{"compound": "gaseous BCl(OSiH3)", "system": "name: chloro(siloxo)boron", "method": "ωB97M-V//ωB97X-D3(BJ)", "remark": "not checked against measurements", "adiabatic IP [eV]": 6.26}
{"compound": "gaseous P2", "system": "name: diphosphorus", "method": "r²SCAN-D4//ωB97X-D3(BJ)", "remark": "not checked against measurements", "adiabatic IP [eV]": 10.39, "vertical electron affinity (VEA) [eV]": 0.57, "AEA [eV]": 0.77, "E(neutral) − E(anion) at the anion's equilibrium geometry [eV]": 0.80}
{"compound": "gaseous Cu(acac)(N2)", "system": "name: (acetylacetonato)(dinitrogen)copper", "method": "PBE0-D3(BJ)//ωB97X-D3(BJ)", "remark": "not checked against measurements", "adiabatic IP [eV]": 7.81}
{"compound": "gaseous ZnMe(tBu)", "system": "name: (tert-butyl)(methyl)zinc", "method": "B2GP-PLYP-D3(BJ)//ωB97X-D3(BJ)", "remark": "not checked against measurements", "adiabatic IP [eV]": 7.72}
{"compound": "gaseous Ni(CNMe)", "system": "name: (methyl isocyanide)nickel", "method": "PBE0-D3(BJ)//ωB97X-D3(BJ)", "remark": "not checked against measurements", "adiabatic IP [eV]": 5.89}
{"compound": "gaseous i-C3F7CN", "system": "name: heptafluoroisobutyronitrile", "method": "PBE0-D3(BJ)//ωB97X-D3(BJ)", "remark": "not checked against measurements; DFT may falsely share the charge between the ion's pieces", "adiabatic ionization energy (the cation is much stretched) [eV]": 12.09}
{"compound": "gaseous SnCpMe2", "system": "name: (cyclopentadienyl)dimethyltin", "method": "ωB97M-V//ωB97X-D3(BJ)", "remark": "not checked against measurements", "adiabatic IP [eV]": 5.90}
{"compound": "gaseous C5HF6 (SMILES F[C]1C(F)=CC(F)(F)C1(F)F)", "method": "ωB97M-V//ωB97X-D3(BJ)", "remark": "not checked against measurements", "adiabatic IP [eV]": 8.83}
{"compound": "gaseous RuF(CO)2", "system": "name: dicarbonylfluororuthenium", "method": "CCSD(T)//ωB97X-D3(BJ)", "remark": "not checked against measurements; a ground state's spin is unsure", "adiabatic IP [eV]": 9.22}
{"compound": "gaseous Zn(NHMe)", "system": "name: (methylamido)zinc", "method": "r²SCAN-D4//ωB97X-D3(BJ)", "remark": "not checked against measurements; a ground state's spin is unsure; the ion is at best metastable", "adiabatic IP [eV]": 7.68}
{"compound": "gaseous BH(NHMe)2", "system": "name: bis(methylamino)borane", "method": "CCSD(T)//ωB97X-D3(BJ)", "remark": "not checked against measurements", "adiabatic IP [eV]": 8.31}
{"compound": "gaseous Pt(OAc)", "system": "name: (acetato)platinum", "method": "ωB97M-V//ωB97X-D3(BJ)", "remark": "not checked against measurements", "adiabatic IP [eV]": 8.07, "vertical electron affinity (VEA) [eV]": 1.33, "electron affinity (adiabatic, anion rearranged) [eV]": 1.93}
{"compound": "gaseous IrCl2Br2", "system": "name: dibromodichloroiridium", "method": "ωB97M-V//ωB97X-D3(BJ)", "remark": "not checked against measurements; a ground state's spin is unsure", "adiabatic IP [eV]": 9.17, "AEA [eV]": 4.68}
{"compound": "gaseous GaH2Br", "system": "name: bromodihydridogallium", "method": "PBE0-D3(BJ)//ωB97X-D3(BJ)", "remark": "not checked against measurements", "adiabatic IP [eV]": 10.10, "vertical electron affinity (VEA) [eV]": 0.34, "AEA [eV]": 0.85, "E(neutral) − E(anion) at the anion's equilibrium geometry [eV]": 1.79}
{"compound": "gaseous Mo(EtCp)2H", "system": "name: bis(ethylcyclopentadienyl)hydridomolybdenum", "method": "PBE0-D3(BJ)//ωB97X-D3(BJ)", "remark": "not checked against measurements; a ground state's spin is unsure", "adiabatic IP [eV]": 5.76}
{"compound": "gaseous PtO2", "system": "name: platinum dioxide", "method": "r²SCAN-D4//ωB97X-D3(BJ)", "remark": "the double hybrid and the other functionals disagree", "adiabatic IP [eV]": 11.49}
{"compound": "gaseous CuCl(PH3)", "system": "name: chloro(phosphine)copper", "method": "r²SCAN-D4//ωB97X-D3(BJ)", "remark": "not checked against measurements; the double hybrid and the other functionals disagree", "adiabatic IP [eV]": 9.03}
{"compound": "gaseous InCl2(NSi2H6)", "system": "name: dichloro(disilylamido)indium", "method": "CCSD(T)//ωB97X-D3(BJ)", "remark": "not checked against measurements; the ion is at best metastable", "adiabatic IP [eV]": 9.28}
{"compound": "gaseous Mo(iPr)F5", "system": "name: pentafluoro(isopropyl)molybdenum", "method": "ωB97M-V//ωB97X-D3(BJ)", "remark": "not checked against measurements; DFT may falsely share the charge between the ion's pieces", "first adiabatic ionization energy (cation fragmented but still loosely held together) [eV]": 7.71}
{"compound": "gaseous RuF3", "system": "name: ruthenium trifluoride", "method": "r²SCAN-D4//ωB97X-D3(BJ)", "remark": "not checked against measurements; a ground state's spin is unsure", "adiabatic IP [eV]": 10.34}
{"compound": "gaseous ZrCl3", "system": "name: zirconium trichloride", "method": "CCSD(T)//ωB97X-D3(BJ)", "remark": "not checked against measurements", "adiabatic IP [eV]": 7.88, "vertical electron affinity (VEA) [eV]": 1.37}
{"compound": "gaseous CoO2", "system": "name: cobalt dioxide", "method": "B2GP-PLYP-D3(BJ)//ωB97X-D3(BJ)", "remark": "not checked against measurements; a ground state's spin is unsure; lacks the spin-orbit correction", "adiabatic ionization energy (rearranged cation) [eV]": 9.61}
{"compound": "gaseous SeO2", "system": "name: selenium dioxide", "method": "r²SCAN-D4//ωB97X-D3(BJ)", "remark": "not checked against measurements", "adiabatic IP [eV]": 11.48, "vertical electron affinity (VEA) [eV]": 1.60, "E(neutral) − E(anion) at the anion's equilibrium geometry [eV]": 2.00}
{"compound": "gaseous GaCl2(NHMe2)", "system": "name: dichloro(dimethylamine)gallium", "method": "ωB97M-V//ωB97X-D3(BJ)", "remark": "not checked against measurements", "adiabatic IP [eV]": 6.38}